Computed values

1. bare Cu(111) vs. a-HfO2 (6.7 OH/nm²), initial uptake of MoO2Cl2 after the inhibitor (dimethylamino)trimethylsilane (100 Pa; a full layer wherever it stays), gas-phase precursor at a pressure of 10 Pa: transition-state theory on optB88-vdW//r²SCAN+rVV10 (no better than guessing on published processes) (remark: r2SCAN+rVV10 missed its lab check on sticking probabilities; first steps on ideal surfaces, not a film's selectivity; one patch of a glass that a learned potential made; the limits are for a further step that takes 1 s or no time; this approach missed its lab check on selectivity) lower limit of log10 of the uptake-rate ratio Cu(111)/HfO2 at 250 °C -3.4, upper bound on log10 of the uptake-rate ratio, Cu(111) to HfO2, at 250 °C 2.3